Simulation summary

[HSE06] baddeleyite (ZrO2), Na_Zr center: transition level above valence band (+1/0) = 0.70 eV, transition level below conduction band (+1/0) = 4.55 eV, transition level above valence band (0/-1) = 1.59 eV, transition level below conduction band (0/-1) = 3.67 eV, transition level above valence band (-1/-3) = 1.60 eV, transition level below conduction band (-1/-3) = 3.66 eV
[r2SCAN] CaNiZnSi2 [No. 119], (101) surface plane, terminated by Ca over Ni and, on the other side, terminated by Zn over Si: mean surface energy = 1.28 J/m², mean tensile surface stress averaged over directions = 0.5 N/m
[HSE06] Si, (Ga_Si + Pt_Si) complex: binding energy (positive if they attract) (Fermi level at the valence band's top) = 1.15 eV, binding energy (positive if they attract) (Fermi level at mid-gap) = 0.57 eV, binding energy (positive if they attract) (Fermi level at the conduction band's bottom) = 0.07 eV, binding energy (positive if they attract) (between neutral defects) = 1.14 eV
[HSE06] cinnabar (HgS) [No. 154], S_i center: transition level above valence band (+2/0) = 0.76 eV, transition level below conduction band (+2/0) = 1.54 eV
[r2SCAN] MgS, Mg migration by the vacancy mechanism, rock-salt, charge -2 (remark: not checked against measurements): migration barrier (one hop, over the shortest distance, 3.68 Å) = 1.22 eV
[r²SCAN with HSE06 band edges] LiPrO2 [No. 14], Li_i center, at the chemical potential limit most favorable to the defect (remark: further charges may be stable): formation energy with Fermi level in mid gap = -0.75 eV
[HSE06] MnSnVF6 [No. 163], (10-10) surface plane, terminated by Mn (out of MnV) over half a layer of F, half a layer of F, V (out of MnV) and Sn2F4, from the bulk band edges: electron affinity = 2.07 eV
[r2SCAN] L12 ZrAl3 [Pm-3m], (110) surface, ending in half a plane of ZrAl over 2 Al: surface energy = 1.45 J/m2